[HSE] brannerite-type zinc metavanadate, Zn 2p3/2 core-level photoemission: binding energy relative to the valence band maximum = 1016.18 eV
[HSE] MgScGaS4 in No. 62, S 2p3/2 core-level photoemission: binding energy relative to the valence band maximum = 159.91 eV
[HSE] Sn3GeTe4 in No. 160, Ge 3d5/2 core-level photoemission: binding energy relative to the valence band maximum = 29.62 eV
[r²SCAN] Sr2Ti6O13 in No. 12, Sr 3d core-level photoemission, reference: strontium, in space group 225: binding energy relative to the valence band maximum = 134.93 eV, BE shift = 0.73 eV, initial-state contribution to the core-level shift = -0.91 eV, relaxation contribution to the binding energy shift = 1.64 eV
[r²SCAN] HfZr3O8 in No. 121, O 1s core-level photoemission, reference: IrO2, in space group 136: binding energy relative to the valence band maximum = 527.64 eV, BE shift = -2.36 eV, initial-state contribution to the core-level shift = -3.86 eV, relaxation contribution to the binding energy shift = 1.49 eV
[HSE] BaCu3InS4 in No. 40, Cu 2p3/2 core-level photoemission: binding energy relative to the valence band maximum = 929.74 eV
[r²SCAN] Ga8SbAs7 in No. 216, Sb 3d core-level photoemission, reference: antimony, in space group 166: binding energy relative to the valence band maximum = 527.39 eV, BE shift = -0.81 eV, initial-state contribution to the core-level shift = -1.31 eV, relaxation contribution to the binding energy shift = 0.50 eV
[r²SCAN] SnGe7Te8 in No. 160, Te 3d core-level photoemission, reference: NiTe2, in space group 164: binding energy relative to the valence band maximum = 572.91 eV, BE shift = 0.29 eV, initial-state contribution to the core-level shift = -0.13 eV, relaxation contribution to the binding energy shift = 0.43 eV
[HSE] strontium nickelate in No. 186, Ni 2p3/2 core-level photoemission: binding energy relative to the valence band maximum = 852.93 eV
[HSE] triclinic copper(II) tungstate, O 1s core-level photoemission: binding energy relative to the valence band maximum = 526.94 eV
[r²SCAN] CuAu-ordered GaAlAs2 in No. 115, As 3d core-level photoemission, reference: arsenic, in space group 166: binding energy relative to the valence band maximum = 40.15 eV, BE shift = -1.55 eV, initial-state contribution to the core-level shift = -1.97 eV, relaxation contribution to the binding energy shift = 0.42 eV
[HSE] Ga8As7P in F-43m, Ga 2p3/2 core level: binding energy relative to the valence band maximum = 1113.69 eV